First-principles data

| formula | system | functional | remark | result |
|---|---|---|---|---|
| hydrogenated amorphous carbon (a-C:H) with 36% H (modelled as C96H54) | reaction C-C + HBr → C-Br + H-C of one molecule with one C-C bond, at one 1.58 Å bond picked for a low transition state, with the attacked C bonded to 4 C, and the leaving C to 1 H and 2 C at angles of 110° and 125° to the bond | r²SCAN+rVV10 | barely checked against measurements; the glass is a bond-switching model; probably about 0.2 eV too low, to judge by coupled cluster on molecules; a higher saddle may lie on the way | transition-state energy (relative to the free gas and the empty glass) 0.28 eV |
| amorphous Ga-Zn oxide (Ga:Zn = 1:2) | Zn atom (bonded to 4 O; 2.94 Å from the defect) at an O vacancy with one H 3.9 Å away (charge -1; as H on metal; the missing O was bonded to 1 Ga and 3 Zn; the metals nearest to the vacant site are Zn at 1.5 Å, Zn at 1.6 Å, Zn at 1.8 Å, Zn at 2.0 Å and Zn at 3.3 Å) | r2SCAN | not checked against measurements; a learned potential made the glass; metals trap two of the electrons, and in HSE06 such forms are almost never as stable as charge +1; without the cell's charged background, about 0.2 eV higher per unit of positive charge; with the core hole its sign may differ | initial-state Zn 1s binding-energy shift (relative to its element's mean in the defect-free film) 0.10 eV; initial-state Zn 1s binding-energy shift (relative to the same atom without the defect) 0.24 eV |
| La_Hf at the 180° domain wall on (010) in polar orthorhombic Hf0.5Zr0.5O2 (space group Pca2_1) | tetragonal pattern not reversed, polar layers in register, cations ordered plane by plane alternating along c, biaxially strained -1% across the polar axis, charge -1, defect at (0, 0, 0) of the non-polar parent's unit cell, 53 Å² of wall per defect, wall moves with O kept in its cation tetrahedron | HSE06 on r²SCAN+rVV10 geometries | not checked against measurements | barrier for the same area of wall without the defect 0.094 eV |
| O-vacancy defect close to the HfO2-on-GaAs(001) interface (GaAs termination: Ga) | 0.4 Å into the amorphous HfO2 from interface 2, the lower cation-terminated (001) face of GaAs against HfO2, at a site bonded to 2 Ga + 1 Hf | HISS | one site in one model; a lower structure may be missing; the same calculation in HSE06 missed its lab check | effective correlation energy U (charge +1) -0.59 eV |